According to DFT-r2SCAN, a Ga atom (bonded to 5 O; 3.29 Å from the defect) at interstitial H (charge +1; as a hydroxyl; nearest metals Zn at 2.6 Å, In at 2.6 Å, In at 2.7 Å, Ga at 3.3 Å and Ga at 3.6 Å) in a-InGaZnO4 (low density, 4.75 g/cc) (remark: such values missed their lab check; a learned potential made the glass; includes a lasting rearrangement of the glass) has a quadrupole coupling C_Q of ⁷¹Ga of 16.5 MHz and a field-gradient asymmetry η of 0.51.